Computed values

When gaseous TiCp2Me2 (name: bis(cyclopentadienyl)dimethyltitanium) is calculated with binary-encounter-Bethe (BEB) theory on Hartree-Fock orbitals with an ωB97M-V threshold (remark: not checked against measurements; Hartree-Fock's electronic state may differ from DFT's), the maximum of the total ionization cross section σ_ion(E) for electron collisions is 31.0 Å² and the electron energy at the peak of the ionisation cross section is 74 eV. We ran binary-encounter-Bethe (BEB) theory on Hartree-Fock orbitals with an ωB97M-V threshold on gaseous Ta(NtBu)H3 (name: (tert-butylimido)trihydridotantalum) (remark: not checked against measurements; Hartree-Fock's electronic state may differ from DFT's) and found that its maximum of the total ionization cross section σ_ion(E) for electron collisions is 18.5 Å² and its electron energy at the peak of the ionisation cross section is 72 eV.